First-principles data

When V₂In₂O₇ in C2/m is calculated with r²SCAN, the cell volume per atom is 13.3 Å³ per atom.